rev-vdW-DF2 run on SiHCl₂ on Si-terminated PtSi(011) (cell axes b < a < c) pre-covered with 17.7 Pt/nm², lateral cell area: 1.58 nm² (remark: an adsorbed state may be short-lived) finished: shortest bond from adsorbate Cl to surface Pt = 2.62 Å, shortest bond from adsorbate Si to surface Pt = 2.30 Å, longest Cl-Si bond length within the adsorbate = 2.18 Å, Si-H bond length within the adsorbate = 1.49 Å